Task: estimate the r²SCAN result for tetragonal ordered Fe2CoSn0.5Si0.5 (space group P-4m2).
Answer: unit-cell parameter a 4.063 Å and c 5.858 Å

Q: What does PET-MAD-S 1.6+D3(BJ) (machine-learned potential) give for Zr2TiS6 (space group C2/m)?
A: The compression modulus is 41 GPa.

Task: estimate the HISS result for W substituting for V in VCr2AlB4 (space group Pmmm) (1 in 4).
Answer: DOS within ~0.4 eV of EF 0.205 states/eV per atom

Task: estimate the r²SCAN result for orthorhombic Zr3CoSi2 (space group Pnma).
Answer: average volume per atom 17.7 Å³/atom